Compound, Symmetry, Theory, Electron effective mass [mₑ]
orthorhombic ZnGeN2, Pna21, r²SCAN, 0.21
iron arsenic sulfide, #14, r²SCAN, 3.00